Computed values

An atomically thin sheet of Sn3GeSSe7 (+2% biaxial strain in its plane) was studied in MACE-MPA-0 (machine-learned potential), where its energy difference ΔE with respect to the unstrained lattice equals 7.040 meV per atom and its average in-plane stress (tensile positive) equals 1.285 N/m.
Cd2HgZnS4 (P3m1, No. 156) (P3m1 order with 30% unlike pairs) was studied in GGA-PBEsol, where its harmonic average of the effective mass of holes over crystal directions equals 0.254 mₑ and its energy relative to the P3m1 ordering with 40% unlike pairs equals -0.923 meV per atom.
CdMgSSe (P3m1) was studied in GGA-PBEsol, where its ΔEf equals -0.93 eV per atom.
An atomically thin sheet of NbWSe4 was studied in GGA-PBEsol, where its workfunction equals 5.39 eV.
Within GGA-PBE, Mg2Cd2Zn3S7 (R3m, No. 160) is found to have a harmonic average of the effective mass of holes over crystal directions of 0.542 mₑ.
Sr2ZrPbO6 (P4/m, No. 83) was studied in GGA-PBEsol, where its harmonic average of the effective mass of holes over crystal directions equals 1.152 mₑ.
Within GGA-PBE, WAl2 (Fm-3m, No. 225) is found to have a density of 6.934 g/cm³, an avg. NN distance rNN of 2.645 Å, an a-axis lattice constant of 6.107 Å and an average nearest-neighbor distance at the 8-coordinate W site of 2.645 Å.
cubic AlF3 was studied in GGA-PBEsol, where its density equals 2.981 g/cm³, its avg. NN distance rNN equals 1.802 Å, its a-axis lattice constant equals 3.603 Å and its average nearest-neighbor distance at the 6-coordinate Al site equals 1.802 Å. In experiments on AlF3 (R-3c), the density is 3.197 g/cm³ (293 K).